Simulation summary

compound  space group  system  measured  functional  remark  result
rock-salt indium monotelluride  -  -3% [111] uniaxial strain  -  N12  -  electronic DOS in a window of about ±0.2 eV centered on the Fermi energy 0.481 states/eV per atom; ⟨v$_{F}$⟩ 9.548 10⁵ m/s; strain energy per atom 3.268 meV per atom; uniaxial stress σ (positive in tension) -1.062 GPa
ZnLa$_{2}$  Cmcm  using the MgLa$_{2}$ cell parameters  -  HSEsol  -  electronic DOS in a window of about ±0.2 eV centered on the Fermi energy 0.970 states/eV per atom
BaAs$_{2}$InS$_{4}$  I222  -  -  DFT-PBEsol  -  lowest zone-centre optic mode frequency (negative when imaginary) -100.5 cm-1
YCuTe2  P-3m1  -  -  DFT-PBEsol  -  volume 24.6 Å³/atom
In$_{2}$Ga$_{2}$Se$_{3}$Te  Cm  -1% isotropic strain within the (100) plane  -  r2SCAN+D3(BJ)  -  strain energy per atom 1.731 meV per atom; avg. in-plane stress (+ = tension) -0.997 GPa
Cd$_{2}$Zn$_{4}$SeS$_{5}$  P1  +2% [001] uniaxial strain  -  DFT-HSE06  -  calculated minimum direct energy gap 2.574 eV
V$_{2}$Se  P4/nmm  -  -  rVV10  -  volume 16.4 Å³/atom
GeSi$_{3}$  I-42d  -  -  GFN1-xTB (tight binding)  -  lowest zone-centre optic mode frequency (negative when imaginary) 94.13 cm-1
BaSrPd$_{2}$Zn$_{2}$  P-3m1  -  -  DFT-HSE06  -  lowest zone-centre optic mode frequency (negative when imaginary) 59.49 cm-1
Nb$_{3}$Fe$_{3}$Ni$_{3}$InGa$_{2}$  Imm2  -  -  MACE-MPA-0 (machine-learned potential)  -  bulk modulus B 181 GPa
TiMoNbIr  F-43m  -  -  SevenNet-0 (machine-learned potential)  -  Hill shear modulus 29.70 GPa; Hill-averaged Young's modulus 85.53 GPa; elastic stiffness coefficient c$_{11}$ 250.4 GPa; elastic stiffness coefficient c$_{12}$ 229.2 GPa; elastic stiffness coefficient c$_{44}$ 57.36 GPa; Voigt-Reuss-Hill Poisson ratio ν$_{VRH}$ 0.440
Cs2Sr2BiAs  P4mm  -  -  DFT-r2SCAN  doubtful  reciprocal of the direction-averaged inverse hole effective mass 0.967 m_0
aluminum monoxycarbide  P-4m2  -  -  DFT (LDA)  -  calculated bandgap 0.88 eV
RhIn$_{2}$  I4/mcm  -  -  DFT-HSE06  -  volume 20.2 Å³/atom
delafossite YCuO$_{2}$  R-3m  shear strain of +3% between the [11-20] and [1-100] directions  -  DFT-PBEsol  -  strain energy per atom 2.560 meV per atom; stress in shear 1.810 GPa
Na$_{3}$Au$_{3}$H$_{4}$F$_{2}$  Cm  -  -  DFT-r2SCAN  -  bulk modulus B 26 GPa
Ti$_{2}$Ga$_{3}$N$_{5}$  Imm2  -  -  PET-MAD-S 1.6 (machine-learned potential)  -  E$_{f}$ -0.98 eV per atom
CuNb$_{2}$Sb$_{3}$  P-4m2  -  -  DFT (LDA)  -  calculated bandgap 0.00 eV
V$_{2}$S$_{3}$Te  P3m1  using the Ge$_{2}$S$_{3}$Te cell parameters  -  PBEsol+DMFT  -  largest paramagnetic-state d-shell local moment at long times 0.936 Bohr magnetons; max. d-shell μ$_{inst}$ 2.040 Bohr magnetons; quasiparticle mass renormalisation 1.827
Ca4GeAs  P4/mmm  -  -  DFT-HSE06  -  electronic DOS in a window of about ±0.2 eV centered on the Fermi energy 0.369 states/eV per atom
Al$_{5}$N$_{2}$As$_{3}$  R3m  using the Al$_{5}$N$_{2}$P$_{3}$ cell parameters  -  GAM  -  electronic DOS in a window of about ±0.2 eV centered on the Fermi energy 0.071 states/eV per atom
Na2PbCdCl6  R3  -  -  DD-RSH-CAM+SOC  -  calculated bandgap 5.63 eV
Ti2SiC  P4/mmm  +0.5% uniaxial strain along [100]  -  DFT-r2SCAN  -  length of lattice vector c 4.763 Å; D$_{calc}$ 4.233 g cm⁻³; nearest-neighbor distance averaged over all atoms 2.365 Å; min. C–1NN distance 2.365 Å; distance from C to its farthest first-shell neighbor 2.381 Å; mean transverse normal strain -0.127 %
Pt$_{5}$InAs  P4/mmm  -  a = 3.997, c = 7.055 Å (tetragonal)  DFT-r2SCAN  -  D$_{calc}$ 16.84 g cm⁻³; nearest-neighbor distance averaged over all atoms 2.614 Å; length of lattice vector a 4.022 Å; length of lattice vector c 7.101 Å; avg. NN distance at the As site (8 neighbors) 2.523 Å